DFT results

HF adsorbate on NH₂-modified α-cristobalite SiO₂(101) (NH₂: 4.9 nm⁻²), molecularly adsorbed at 0.61 per nm² by r2SCAN+rVV10 (remark: the surface is metastable, as it has a lower form) => surface preparation energy (distortion to the adsorption geometry) 0.32 eV, distortion energy of the adsorbate, E_dist,ads 0.21 eV, interaction energy of the deformed adsorbate and surface -1.27 eV, nonlocal dispersion contribution to the adsorption energy -0.06 eV, change in zero-point vibrational energy on adsorption 0.06 eV, highest adsorbate harmonic frequency 2338 cm⁻¹